DFT results

Task: estimate the HISS result for O vacancy decorated with 2 H atoms near the amorphous Al2O3/amorphous SiO2 interface (in the amorphous Al2O3, 5.2 Å away from interface 1) (remark: one site in one model; shallow levels aren't counted; the passivant doesn't stay bonded at the defect; includes a wider rearrangement of the stack).
Answer: preferred charge state for a Fermi level at the valence band top of amorphous Al2O3 4 e and thermodynamically stable charge state for EF at the a-Al2O3 CBM 0.00 e